First-principles data

formula & symmetry & functional & magnetic moment [μB per atom] \\
\hline
La3Co7Zn2 intermetallic & R-3m, #166 & r²SCAN & 0.0 \\